Computed values

formula; space group; functional; result
monoclinic RbKLiBi; P21/m, No. 11; HSE06; "mean distance from Rb to its 15 nearest neighbours 4.112 Å; mean distance from K to its 15 nearest neighbours 4.113 Å"
K3RbLi2Bi2; Pm; HSE06; "mean distance from Rb to its 15 nearest neighbours 4.078 Å; mean distance from K to its 15 nearest neighbours 4.076 Å"
monoclinic RbKAuP; P21/m, No. 11; HSE06; mean distance from Rb to its 15 nearest neighbours 3.757 Å